Compound  Case  Theory  Remark  0 K thermochemical threshold energy [eV]
gas-phase dissociative ionization e⁻ + ScH(tBu)2 → ScH(tBu) + tBu⁺ + 2 e⁻  -  ωB97M-V//ωB97X-D3(BJ)  not checked against measurements  9.21
gas-phase dissociative electron attachment e⁻ + Se(OH)(OtBu) → Se(OH)⁻ + OtBu  -  B2GP-PLYP-D3(BJ)//ωB97X-D3(BJ)  not checked against measurements  0.83
gas-phase dissociative electron attachment e⁻ + Hf(GeH3)(NMe2)3 → Hf(GeH3)(NMe2)2 + NMe2⁻  -  B2GP-PLYP-D3(BJ)//ωB97X-D3(BJ)  not checked against measurements  4.06
gas-phase ion-pair formation e⁻ + Hf(OMe)4(PMe3) → Hf(OMe)4⁻ + PMe3⁺ + e⁻  -  PBE0-D3(BJ)//ωB97X-D3(BJ)  not checked against measurements  8.81
the gas-phase dissociative electron attachment e⁻ + LaCl3(PMe3) → LaCl2(PMe3)⁻ + Cl  -  r2SCAN-D4//ωB97X-D3(BJ)  not checked against measurements; a ground state's spin is unsure  4.79
gas-phase ion-pair formation e⁻ + Zr(NHtBu)(OMe)3 → Zr(OMe)3⁻ + NHtBu⁺ (rearranged) + e⁻  -  B2GP-PLYP-D3(BJ)//ωB97X-D3(BJ)  not checked against measurements  8.69
gas-phase dissociative electron attachment e⁻ + Hf(SiCl3)(NMe2)3 → Hf(NMe2)3 + SiCl3⁻  -  PBE0-D3(BJ)//ωB97X-D3(BJ)  not checked against measurements  0.70
gas-phase dissociative ionization e⁻ + ZnEt2(AsH3) → ZnEt2⁺ + AsH3 + 2 e⁻  -  CCSD(T)//ωB97X-D3(BJ)  not checked against measurements  8.31
the gas-phase dissociative ionization e⁻ + HfH(NMe2)2 → HfH(NMe2) + NMe2⁺ (rearranged) + 2 e⁻  -  ωB97M-V//ωB97X-D3(BJ)  not checked against measurements; the spin-orbit correction may lower a closed shell slightly too much  9.69
electron attachment to an isolated AlH(NiPr2) molecule with dissociation into neutral AlH and the NiPr2⁻ anion  -  CCSD(T)//ωB97X-D3(BJ)  not checked against measurements  1.61
gas-phase dissociative electron attachment e⁻ + RhCp(vtms)(CO) → RhCp(CO)⁻ + SiMe3(vinyl)  vtms: vinyltrimethylsilane  r2SCAN-D4//ωB97X-D3(BJ)  not checked against measurements  0.58
the gas-phase ion-pair formation e⁻ + RhCp(NCMe) → RhCp⁻ + MeCN⁺ + e⁻  NCMe: acetonitrile  PBE0-D3(BJ)//ωB97X-D3(BJ)  not checked against measurements  12.74